Q: What does diffusion Monte Carlo on cohesion (with LDA's fixed nodes, against r2SCAN) give for hexagonal As1 B1 Ca3 O3 (space group No. 194)?
A: The DMC correction to the cohesive energy is -0.16 eV atom⁻¹.